| Compound | Symmetry | System | Theory | Remark | Nearest-neighbor Mn-O distance (charge state +1) [Å] |
|---|---|---|---|---|---|
| Cu2O | Pn-3m | interstitial Mn | DD-RSH-CAM | the guest may have taken a host atom's site; this charge state isn't settled | 1.92 |